Within TASK, V_O near the a-SiO2/1L-MoS2 interface (site in the amorphous SiO2 film, 5.5 Å off interface 2, CN = 2 (Si)) (remark: one site in one model; one charge is only metastable; the same calculation in HSE06 missed its lab check) is found to have an ε(+1/0) − E_VBM (monolayer MoS2) of -1.74 eV. V_O near the a-Al2O3/1L-MoS2 interface (site in the amorphous Al2O3 film, 4.4 Å off interface 1, CN = 3 (Al)) was studied in HISS (remark: one site in one model; one charge is only metastable; includes a wider rearrangement of the stack; not converged with the cell's size; a lower structure may be missing; the same calculation in HSE06 missed its lab check), where its ε(+2/+1) − E_VBM (monolayer MoS2) equals 3.05 eV and its ε(+2/0) − E_VBM (monolayer MoS2) equals 2.87 eV.